Simulation summary

optB88-vdW run on YCuSnS3 (space group Ama2), Hg substituting for Cu, 1 in 6 finished: calculated electronic gap between occupied and empty levels = 0.000 eV
HSE06 run on CsVS2O8 (space group P-3), neutral S interstitial, 36-atom cell finished: calculated electronic gap between occupied and empty levels = 2.794 eV, net spin magnetic moment per cell = 6 Bohr magnetons, highest spin moment of any atom = 1.666 Bohr magnetons
HSE06 run on La6P3As2Bi (space group C2/m) finished: calculated electronic gap between occupied and empty levels = 0.000 eV
HSE06 run on rock-salt SnSe (space group Fm-3m), Cu substituting for Sn, 1 in 16 finished: calculated electronic gap between occupied and empty levels = 0.000 eV